Calculations on ScIr2Pb (space group No. 225) with r2SCAN yield a DOS within ~0.2 eV of EF of 0.301 states/eV per atom, an average band velocity magnitude at EF of 5.797 10⁵ m/s, a spin polarisation of the electronic states near the Fermi level of 78.41 % and a maximum site-projected spin moment of 0.546 Bohr magnetons. Calculations on Cd8S2Te3Se3 (space group P1) with Stillinger-Weber (force field) yield a Hill shear modulus of 27.68 GPa, an aggregate Young's modulus Y (VRH) of 70.19 GPa, an ω_max(Γ) of the simulation cell of 346.0 cm^-1, an E_mix (ref. Cd4SSe3 and Cd4STe3, both Pmn21) of 7.813 meV per atom, a Hill-averaged Poisson ratio of 0.268 and a vL (polycrystal) of 3.932 km/s.